Calculated properties

crystal & space group & functional & electronic density of states near the Fermi level (within about 0.4 eV) [states/eV per atom] \\
\hline
HfZrCuSi$_4$ & #63 & hybrid DFT (HSE06) & 0.209 \\